Simulation summary

Calculations on Al2In2SbAs3 (space group P-4m2) (under uniaxial strain of -0.75% in the [001] direction) with r²SCAN yield a calculated smallest direct gap of 0.804 eV.

With DSH, we obtain for HgSr2O2Cl2 (space group C2/m) a calculated smallest direct gap of 6.975 eV.